First-principles data

SOGGA11 run on HfSSe (space group P3m1) finished: calculated smallest direct gap = 1.365 eV